First-principles data

amorphous indium gallium zinc oxide with an atomic ratio of In:Ga:Zn = 2:2:1, O atom (bonded to 3 In and 1 Ga at 1.94 to 2.34 Å), non-defective cell, melt-quench realization 7 by r2SCAN with semicore states (remark: such values missed their lab check; a learned potential made the glass) => ¹⁷O quadrupolar coupling constant C_Q -2.67 MHz
amorphous In-Ga-Zn oxide (In:Ga:Zn = 1:3:6), O atom (bonded to 1 Ga and 3 Zn; 3.81 Å from the defect) at an O vacancy (charge +2; the missing O was bonded to 1 Ga and 3 Zn; nearest metals Zn at 2.1 Å, Ga at 2.3 Å, Zn at 2.5 Å, Zn at 2.6 Å and Zn at 3.1 Å) by LAK on r2SCAN geometries (remark: such values missed their lab check; a learned potential made the glass; includes a lasting rearrangement of the glass) => ¹⁷O quadrupolar coupling constant C_Q 2.41 MHz
amorphous InGaZnO4 of low density (5.53 g/cm³), O atom (bonded to 3 Ga; 2.80 Å from the defect) at an O vacancy (charge 0; the missing O was bonded to 2 Ga and 2 Zn; nearest metals Ga at 1.2 Å, Zn at 1.8 Å, Zn at 1.9 Å, Ga at 2.6 Å and Ga at 2.9 Å) by LAK on r2SCAN geometries (remark: such values missed their lab check; a learned potential made the glass) => ¹⁷O quadrupolar coupling constant C_Q 5.87 MHz
amorphous In-Ga-Zn oxide (In:Ga:Zn = 1:4:1), O atom (bonded to 1 In and 2 Ga; to 1 In, 2 Ga and 1 Zn without the defect; 3.48 Å from the defect) at interstitial H (charge +1; as a hydroxyl; nearest metals In at 2.4 Å, Ga at 2.5 Å, Ga at 2.6 Å, Ga at 2.8 Å and Ga at 3.0 Å) by LAK on r2SCAN geometries (remark: such values missed their lab check; a learned potential made the glass) => ¹⁷O quadrupolar coupling constant C_Q 5.26 MHz
amorphous In-Zn oxide (In:Zn = 5:1), O atom (bonded to 3 In and 1 Zn; 3.88 Å from the defect) at an O vacancy holding two H (charge +2; as one H on metal and a hydroxyl; the missing O was bonded to 4 In and 1 Zn; nearest metals Zn at 2.0 Å, In at 2.3 Å, In at 2.6 Å, In at 2.7 Å and In at 2.8 Å) by HSE06 on r2SCAN geometries (remark: such values missed their lab check; a learned potential made the glass) => ¹⁷O quadrupolar coupling constant C_Q -1.66 MHz
amorphous gallium zinc oxide with an atomic Ga:Zn ratio of 1:5, O atom (bonded to 4 Zn; 3.92 Å from the defect) at interstitial H (charge -1; as a hydroxyl; nearest metals Zn at 2.4 Å, Zn at 2.4 Å, Zn at 2.4 Å, Ga at 2.9 Å and Zn at 2.9 Å) by DFT-r2SCAN (remark: such values missed their lab check; a learned potential made the glass; metals trap two of the electrons, and in HSE06 such forms are almost never as stable as charge +1) => ¹⁷O quadrupolar coupling constant C_Q -1.86 MHz, EFG tensor asymmetry 0.77
amorphous indium gallium zinc oxide with an atomic ratio of In:Ga:Zn = 5:1:6, O atom (bonded to 1 In, 1 Ga and 2 Zn; 3.50 Å from the defect) at an O vacancy (charge +2; the missing O was bonded to 1 In and 3 Zn; nearest metals Zn at 2.0 Å, In at 2.3 Å, Zn at 2.4 Å, Zn at 2.5 Å and In at 3.6 Å) by DFT-r2SCAN (remark: such values missed their lab check; a learned potential made the glass) => ¹⁷O quadrupolar coupling constant C_Q -3.48 MHz, EFG tensor asymmetry 0.34
amorphous indium gallium zinc oxide with an atomic ratio of In:Ga:Zn = 5:1:3, O atom (bonded to 2 In and 1 Zn; 3.15 Å from the defect) at an O vacancy holding one H (charge +1; as H on metal; the missing O was bonded to 1 Ga and 2 Zn; nearest metals Ga at 1.8 Å, Zn at 2.0 Å, Zn at 2.3 Å, Zn at 2.9 Å and Zn at 3.2 Å) by LAK on r2SCAN geometries (remark: such values missed their lab check; a learned potential made the glass) => ¹⁷O quadrupolar coupling constant C_Q 5.29 MHz
amorphous gallium zinc oxide with an atomic Ga:Zn ratio of 1:2, O atom (of a hydroxyl; neighbours Ga at 1.86 Å (which has 5 O), Zn at 2.17 Å (4 O), Zn at 2.28 Å (4 O); H at 0.993 Å; 0.99 Å from the defect) at interstitial H (charge -1; as a hydroxyl; nearest metals Ga at 2.4 Å, Zn at 2.5 Å, Zn at 2.5 Å, Zn at 2.6 Å and Zn at 3.0 Å) by HSE06 on r2SCAN geometries (remark: such values missed their lab check; a learned potential made the glass; it may ionize in a larger cell; metals trap two of the electrons, and in HSE06 such forms are almost never as stable as charge +1) => ¹⁷O quadrupolar coupling constant C_Q 6.21 MHz, EFG tensor asymmetry 0.70
amorphous In-Ga-Zn oxide (In:Ga:Zn = 10:1:1), O atom (bonded to 4 In at 2.09 to 2.26 Å), defect-free, quenched sample 2 by DFT-r2SCAN (remark: such values missed their lab check; a learned potential made the glass) => ¹⁷O quadrupolar coupling constant C_Q 1.15 MHz, EFG tensor asymmetry 0.69
amorphous indium gallium zinc oxide with an atomic ratio of In:Ga:Zn = 1:2:1, O atom (bonded to 1 In, 1 Ga and 1 Zn; 3.60 Å from the defect) at an O vacancy holding two H (charge 0; as two H on metals; the missing O was bonded to 1 In, 2 Ga and 1 Zn; nearest metals Zn at 1.9 Å, Ga at 2.0 Å, In at 2.2 Å, Ga at 3.0 Å and Ga at 3.2 Å) by LAK on r2SCAN geometries (remark: such values missed their lab check; a learned potential made the glass; includes a lasting rearrangement of the glass) => ¹⁷O quadrupolar coupling constant C_Q 5.44 MHz
amorphous indium zinc oxide with an atomic In:Zn ratio of 1:1, O atom (bonded to 3 In; to 3 In and 1 Zn without the defect; 2.91 Å from the defect) at interstitial H (charge +1; as a hydroxyl; nearest metals In at 2.6 Å, In at 2.6 Å, In at 2.7 Å, In at 2.8 Å and In at 2.8 Å) by DFT-r2SCAN (remark: such values missed their lab check; a learned potential made the glass; includes a lasting rearrangement of the glass) => ¹⁷O quadrupolar coupling constant C_Q 5.08 MHz, EFG tensor asymmetry 0.47
amorphous indium gallium zinc oxide with an atomic ratio of In:Ga:Zn = 2:1:2, O atom (bonded to 2 In, 1 Ga and 1 Zn; to 1 In, 1 Ga and 2 Zn without the defect; 3.28 Å from the defect) at interstitial H (charge -1; as a hydroxyl; nearest metals Ga at 2.4 Å, Zn at 2.4 Å, Zn at 2.6 Å, Zn at 2.7 Å and Zn at 2.9 Å) by HSE06 on r2SCAN geometries (remark: such values missed their lab check; a learned potential made the glass; metals trap two of the electrons, and in HSE06 such forms are almost never as stable as charge +1; includes a lasting rearrangement of the glass) => ¹⁷O quadrupolar coupling constant C_Q 3.57 MHz
amorphous indium gallium zinc oxide with an atomic ratio of In:Ga:Zn = 3:1:1, O atom (bonded to 2 In and 1 Zn; to 3 In and 1 Zn without the defect; 3.28 Å from the defect) at an O vacancy (charge 0; the missing O was bonded to 3 In and 1 Ga; nearest metals Ga at 1.6 Å, In at 1.8 Å, In at 2.4 Å, In at 2.7 Å and In at 3.4 Å) by DFT-r2SCAN (remark: such values missed their lab check; a learned potential made the glass) => ¹⁷O quadrupolar coupling constant C_Q 3.25 MHz, EFG tensor asymmetry 0.54
amorphous indium gallium zinc oxide with an atomic ratio of In:Ga:Zn = 1:1:2, O atom (bonded to 3 In and 1 Zn; 3.18 Å from the defect) at interstitial H (charge +1; as a hydroxyl; nearest metals Ga at 2.4 Å, Zn at 2.6 Å, Zn at 2.8 Å, Ga at 2.8 Å and In at 3.0 Å) by DFT-r2SCAN (remark: such values missed their lab check; a learned potential made the glass) => ¹⁷O quadrupolar coupling constant C_Q 2.70 MHz, EFG tensor asymmetry 0.57
amorphous In-Ga-Zn oxide (In:Ga:Zn = 4:2:3), O atom (bonded to 2 In and 2 Zn; 2.79 Å from the defect) at an O vacancy (charge 0; the missing O was bonded to 2 In and 2 Zn; nearest metals In at 1.7 Å, In at 2.2 Å, Zn at 2.2 Å, Zn at 2.6 Å and In at 3.4 Å) by DFT-r2SCAN (remark: such values missed their lab check; a learned potential made the glass) => ¹⁷O quadrupolar coupling constant C_Q 3.16 MHz, EFG tensor asymmetry 0.25